Simulation summary

* alpha-Ti$_{2}$O$_{3}$: GGA-PBEsol density 4.705 g/cm³, mean distance to the nearest neighbour 1.996 Å, lattice constant a 5.035 Å, lattice constant c 13.86 Å, mean distance from Ti to its 6 nearest neighbours 2.025 Å [experiment: density 4.49 g/cm³ (corundum), a = 5.149, c = 13.642 Å (corundum, 298 K)]